Simulation summary

According to optB88-vdW//r2SCAN+rVV10, the reaction Mo(C6H6)2 → Mo(C6H6)* + C6H6 on TiN(111) capped by 1 ML O in the next-layer N positions, with one in three O bearing H (slab cell with a surface area of 0.93 nm²) (remark: not checked against measurements; a structure isn't fully relaxed) has an E(adsorbed products) − E(separated reactants) of -0.62 eV, a reaction energy from the separated reactants to the separated products of -0.03 eV and an E_des of the gaseous product of 0.59 eV.
According to transition-state theory on rev-vdW-DF2//r2SCAN+rVV10, the reaction Ru(EtCp)2 → C14H17Ru* + H* (by C-H scission, and then H2O leaves to the gas; Ru(EtCp)2 = bis(ethylcyclopentadienyl)ruthenium) at a full inhibitor layer of 3-hexyne (bound by hexyne + H* → C6H11*; 2.8 per nm²) on wurtzite CoO(0001) with 5.7 bridging OH per nm² (a model of cobalt's native oxide) (1.40 nm² cell, gas at 10 Pa) (remark: not checked against measurements; from a constrained structure, not a true saddle; the highest top is that of the by-product's leaving; the true top may be higher; this method nearly closes the oxide's gap; with estimated vibrations) has an Arrhenius Ea of the reaction from the adsorbed state at 250 °C of 2.58 eV, a log10[k(250 °C)/s⁻¹] for the adsorbed precursor state reacting of -11.7 and a log10 of the fraction of impinging molecules that react at 250 °C of -25.4.
At the r2SCAN+rVV10 level, the reaction Ru(EtCp)* + H2 → RuH* + EtCpH on β-Si3N4(0001) with 6.0 OH and 6.0 NH per nm², carrying the product of O-H* + Ru(EtCp)(NC4H4) → O-Ru(EtCp)* + pyrrole (slab cell with a surface area of 1.50 nm²) (remark: the saddle may be that of another motion; the slab has a lower form) shows a dTS(H–C) of the bond formed in the reaction of 1.14 Å, a dTS(Ru–H) of the bond formed in the reaction of 1.63 Å, a transition-state distance of the cleaved H-H bond of 3.03 Å and a lower bound on the saddle-point imaginary frequency of 1171 cm⁻¹.
According to transition-state theory on r2SCAN+rVV10, the reaction Ru(acac)3 → C15H20O6Ru* + H* (by C-H scission; Ru(acac)3 = tris(acetylacetonato)ruthenium) on clean C54-TiSi2(001) (at a gas pressure of 10 Pa, in a 1.57 nm² simulation cell) (remark: this method missed its lab check on sticking probabilities; crowded by its periodic images; other bonds change too; the adsorbed molecule has a nearly broken bond; the slab has a lower form) has an Arrhenius Ea of the reaction from the adsorbed state at 250 °C of 0.95 eV, a log10 of the prefactor of the reaction from the adsorbed state in s⁻¹ at 250 °C of 12.9 and a log10[k(250 °C)/s⁻¹] for the adsorbed precursor state reacting of 3.7.
According to optB88-vdW//r2SCAN+rVV10, the reaction [C4H2S]H* + RuO4 → [C4H2S]ORuO2(OH)* at a full inhibitor layer of thiophene (bound by thiophene → C4H3S* + ½ H2; 4.7 per nm²) on bare Cu(111) slab (slab cell with a surface area of 1.48 nm²) (remark: not checked against measurements) has a saddle-point energy relative to the isolated reactants of -0.26 eV and an E(adsorbed products) − E(separated reactants) of -1.75 eV.
According to rev-vdW-DF2//r2SCAN+rVV10, the reaction C7H18NSi* → CH2* + C6H16NSi* at a full inhibitor layer of (diethylamino)trimethylsilane (bound by SiMe3(NEt2) → SiC7H18N* + ½ H2; 1.9 per nm²) on bare Ru(0001) slab (slab cell with a surface area of 1.57 nm²) (remark: r2SCAN+rVV10 missed its lab check on layers' densities and losses) has an energy barrier to reaction of 0.25 eV.
At the transition-state theory on HSE06-D3(BJ)//r2SCAN+rVV10 level, the reaction Ru(EtCp)2 → Ru(EtCp)* + EtCp* (Ru(EtCp)2 = bis(ethylcyclopentadienyl)ruthenium) on aminated m-HfO2(001) (3.8 μ-NH2 and 3.8 μ-OH per nm²) (at a gas pressure of 10 Pa, in a 1.06 nm² simulation cell) (remark: r2SCAN+rVV10 missed its lab check on sticking probabilities; a lower path may exist; crowded by its periodic images; the slab has a lower form; with estimated vibrations) shows a log10[k(250 °C)/s⁻¹] for the adsorbed precursor state reacting of -18.4.
According to transition-state theory on rev-vdW-DF2//r2SCAN+rVV10, the reaction Ru(EtCp)(dmpd) → Ru(dmpd)* + EtCp* (Ru(EtCp)(dmpd) = (2,4-dimethylpentadienyl)(ethylcyclopentadienyl)ruthenium) on bare Mo(110) slab (at a gas pressure of 10 Pa, in a 1.12 nm² simulation cell) (remark: this method missed its lab check on sticking probabilities; a higher saddle may lie on the way; crowded by its periodic images; the adsorbed molecule has a nearly broken bond; with estimated vibrations) has a common logarithm of the net per-site reaction rate in s⁻¹ at 150 °C, competition from other reactions ignored of -15.9, a common logarithm of the net per-site reaction rate in s⁻¹ at 250 °C, competition from other reactions ignored of -10.4, a common logarithm of the net per-site reaction rate in s⁻¹ at 350 °C, competition from other reactions ignored of -6.7 and a common logarithm of the net per-site reaction rate in s⁻¹ at 450 °C, competition from other reactions ignored of -4.0.
At the r2SCAN+rVV10 level, the reaction AlHMe2 → AlC2H6* + H* (AlHMe2 = hydridodimethylaluminium) on OH-terminated amorphous SiO2 (4.1 OH nm⁻²) (slab cell with a surface area of 1.45 nm²) (remark: this method missed its lab check on barriers; one patch of a glass that a learned potential made; the slab has a lower form) shows an activation barrier relative to the adsorbed state of 1.20 eV and a saddle-point energy relative to the isolated reactants of -0.18 eV.
At the HSE06-D3(BJ)//r2SCAN+rVV10 level, TiCl4 adsorbed on a full inhibitor layer of (dimethylamino)trimethylsilane (bound by SiMe3(NMe2) + H* → SiC3H9* + C2H7N; 3.4 per nm²), less one molecule per cell, on amorphous TiO2 with 4.1 OH per nm² (1.46 nm² cell) (remark: not checked against measurements; includes a rearrangement of the surface; it binds more strongly between the inhibitors; one patch of a glass that a learned potential made) shows a molecular adsorption energy (negative if bound) of -1.22 eV.
According to transition-state theory on r2SCAN+rVV10, the reaction [C5H14NSi]* + AlEt3 → Et* + [C5H14NSi]AlEt2* (AlEt3 = triethylaluminium) at a full inhibitor layer of (dimethylamino)trimethylsilane (bound by SiMe3(NMe2) → SiC5H14N* + ½ H2; 2.0 per nm²) on bare W(110) slab (at a gas pressure of 10 Pa, in a 1.48 nm² simulation cell) (remark: not checked against measurements; with estimated vibrations) has a log10 of the prefactor of the reaction from the adsorbed state in s⁻¹ at 250 °C of 10.1 and a log10[k(250 °C)/s⁻¹] for the adsorbed precursor state reacting of -8.2.
At the transition-state theory on rev-vdW-DF2//r2SCAN+rVV10 level, H2O adsorbed on a full inhibitor layer of butanethiol (bound by BuSH + OH* → C4H9S* + H2O; 4.1 per nm²) on amorphous MoO3, OH coverage 4.1 nm⁻² (native MoOx model) (at a gas pressure of 10 Pa, in a 1.46 nm² simulation cell) (remark: r2SCAN+rVV10 missed its lab check on layers' densities and losses; one patch of a glass that a learned potential made) shows a log10 of the fractional coverage of physisorbed or chemisorbed intact molecules in equilibrium with the gas at 250 °C, not counting reactions of -7.9.
According to HSE06-D3(BJ)//r2SCAN+rVV10, the reaction O-H* + SiHCl3 → O-SiCl3* + H2 on amorphous Al2O3 with 7.2 OH per nm² (1.11 nm² cell) (remark: r2SCAN+rVV10 missed its lab check on barriers; a higher saddle may lie on the way; includes a surface proton's move; one patch of a glass that a learned potential made; other bonds change too; the slab has a lower form) has an activation barrier relative to the adsorbed state of 0.77 eV.
At the HSE06-D3(BJ)//r2SCAN+rVV10 level, the reaction Si-H* + RuO4 → Si-(RuO4·H)* on 2×1 reconstruction of Si(100) with one OH and one H coadsorbed on each dimer and OH at the same end of every dimer in a row (slab cell with a surface area of 1.18 nm²) (remark: not checked against measurements; a structure isn't fully relaxed; its electronic state is in doubt; other bonds change too) shows an E(adsorbed products) − E(separated reactants) of -4.27 eV.
At the r2SCAN+rVV10 level, the reaction Ge-H* + MoO2Cl2 → Ge-(MoO2Cl2·H)* on Si0.5Ge0.5(100) whose mixed Si-Ge dimers bear OH on Si and H on Ge, on alternating sides of the row (slab cell with a surface area of 1.22 nm²) (remark: this method missed its lab check on barriers; one random arrangement of the alloy) shows a saddle-point energy relative to the isolated reactants of -0.16 eV.
At the r2SCAN+rVV10 level, the reaction Ge-H* + MoO2Cl2 → Ge-(MoO2Cl2·H)* on Ge(100)-(2×1), with one H on each dimer atom (1.28 nm² cell) shows a H-Mo distance of the bond formed in the reaction, in the product geometry of 1.70 Å and an O-Ge distance of the bond formed in the reaction, in the product geometry of 1.83 Å.